First-principles data

We ran r2SCAN+rVV10 on the reaction O-SiCl3* + H2O + pyridine → O-SiCl2(OH)* + pyridine·HCl (co-reactant's ligand exchange; following O-H* + SiCl4 → O-SiCl3* + HCl; the grafted Si is bonded to one O of the surface) on hydroxylated α-cristobalite SiO2(101) (single silanols, 4.9 OH/nm²) (1.63 nm² cell) and found that its slab HOMO energy vs. vacuum before reaction is -8.24 eV, its E_LUMO of the slab vs. vacuum (before the step) is -1.61 eV, its E_HOMO − E_vac of the slab after the reaction step with any gaseous product removed is -7.78 eV and its vacuum-referenced LUMO level of the slab after the step and desorption of any gaseous product is -1.25 eV.